First-principles data

tetragonal CrB(112) surface, top layer B, then Cr; r2SCAN meta-GGA; scalar surface stress ½ Tr f (positive if tensile): 3.8 N/m
orthorhombic LaSn(001) surface [Cmcm, No. 63], top layer LaSn, then LaSn; r2SCAN meta-GGA; scalar surface stress ½ Tr f (positive if tensile): 1.6 N/m
tetragonal YCu₂Sn₂(102) surface [P4/nmm, No. 129], top layer Cu, then Y; r2SCAN meta-GGA; scalar surface stress ½ Tr f (positive if tensile): 1.0 N/m
monoclinic AuO(100) surface [C2/c, No. 15], top layer half a plane of Au, then O; r2SCAN meta-GGA; scalar surface stress ½ Tr f (positive if tensile): 1.4 N/m
epsilon-Cu₃Sb(011) surface [Pmmn, No. 59], top layer Cu, then Cu and Cu; r2SCAN meta-GGA; scalar surface stress ½ Tr f (positive if tensile): 0.9 N/m
tetragonal LaRu₂As₂(101) surface [I4/mmm, No. 139], top layer As, then Ru; r2SCAN meta-GGA; scalar surface stress ½ Tr f (positive if tensile): 1.9 N/m
tetragonal ZrGa(101) surface [I4₁/amd, No. 141], top layer Ga, then Zr and Ga; r2SCAN meta-GGA; scalar surface stress ½ Tr f (positive if tensile): 1.6 N/m
orthorhombic Ba₄MnTaO₈(010) surface [Cmmm, No. 65], top layer Ba₂O₂, then MnTaO₄; r²SCAN+U; scalar surface stress ½ Tr f (positive if tensile): 1.5 N/m
orthorhombic TbPdGa₂(010) surface [Cmcm, No. 63], top layer Tb, then 2 Ga; r2SCAN meta-GGA; scalar surface stress ½ Tr f (positive if tensile): 0.9 N/m
U(P2S6)2 [I41/a], (101) surface, ending in 2 S over S and P; r²SCAN+rVV10; scalar surface stress ½ Tr f (positive if tensile): 0.3 N/m
cubic BaCuSi(110) surface [P2₁3, No. 198], top layer half a plane of Ba, then BaCuSi; r2SCAN meta-GGA; scalar surface stress ½ Tr f (positive if tensile): 0.6 N/m
La3SnO3 [C2/m], (010) surface, ending in La3SnO3 over La3SnO3; r2SCAN meta-GGA; scalar surface stress ½ Tr f (positive if tensile): -0.3 N/m
tetragonal La₂AlSb₄(001) surface [P-4m2, No. 115], top layer half a plane of Al, then Sb; r²SCAN+rVV10; scalar surface stress ½ Tr f (positive if tensile): 0.3 N/m
tetragonal Ti₂MoSn(001) surface [P4/mmm, No. 123], top layer half a plane of Sn, then Ti; r2SCAN meta-GGA; scalar surface stress ½ Tr f (positive if tensile): 3.9 N/m
NiAs-type PtSn(10-10) surface, top layer Sn, then 2 Pt; r2SCAN meta-GGA; scalar surface stress ½ Tr f (positive if tensile): -0.7 N/m
monoclinic K₂NdP₂S₇(001) surface [P2₁/c, No. 14], top layer KS, then P; r²SCAN+rVV10 (remark: 4f levels left out); scalar surface stress ½ Tr f (positive if tensile): 0.5 N/m
tetragonal Fe₈Pt(310) surface [I4/mmm, No. 139], top layer 3 Fe, then Fe₂Pt; r2SCAN meta-GGA; scalar surface stress ½ Tr f (positive if tensile): 2.7 N/m
tetragonal Sr₂CuFeO₃S(001) surface [P4/nmm, No. 129], top layer O, then Sr; r2SCAN meta-GGA; scalar surface stress ½ Tr f (positive if tensile): 1.4 N/m
fluorite EuF₂(110) surface, top layer half a plane of EuF₂, then EuF₂; r2SCAN meta-GGA; scalar surface stress ½ Tr f (positive if tensile): 0.6 N/m
Ca3Ni4In4 [I-43m], (110) surface, ending in half a plane of Ca over In; r2SCAN meta-GGA; scalar surface stress ½ Tr f (positive if tensile): 1.1 N/m
orthorhombic TmOsB₄(010) surface [Pbam, No. 55], top layer 2 B, then Tm; r2SCAN meta-GGA; scalar surface stress ½ Tr f (positive if tensile): 2.3 N/m
orthorhombic HfNb₂C₂(011) surface [Immm, No. 71], top layer Nb, then C; r2SCAN meta-GGA; scalar surface stress ½ Tr f (positive if tensile): 2.5 N/m
tetragonal ScZn₁₂(110) surface [I4/mmm, No. 139], top layer half a plane of Zn, then 2 Zn and 2 Zn; r2SCAN meta-GGA; scalar surface stress ½ Tr f (positive if tensile): 2.0 N/m
cubic ScRh₃C(110) surface [Pm-3m, No. 221], top layer half a plane of Rh, then ScRhC; r2SCAN meta-GGA; scalar surface stress ½ Tr f (positive if tensile): 2.1 N/m